crystal, system, theory, remark, result
an O vacancy near the interface of orthorhombic Hf0.5Zr0.5O2(100) on amorphous SiO2, "2.1 Å into the amorphous SiO2 from interface 2, at a site bonded to 2 Si", HSE06, one site in one model; shallow levels aren't counted, stable charge with the Fermi level at the VBM of orthorhombic Hf0.5Zr0.5O2 2 e; stable charge with the Fermi level at the CBM of orthorhombic Hf0.5Zr0.5O2 0.00 e
IrCl(CO)2(a) → IrCl(CO)(a) + CO(a) on the iridium (111) surface, -, harmonic transition-state theory on rev-vdW-DF2, this method missed its lab check on barriers, "log10 of the forward rate constant in s⁻¹ (200 °C) 8.8; log10 of the forward rate constant in s⁻¹ (300 °C) 9.6; log10 of the forward rate constant in s⁻¹ (400 °C) 10.1; log10 of the backward rate constant in s⁻¹ (300 °C, per site at unit coverages) 6.1"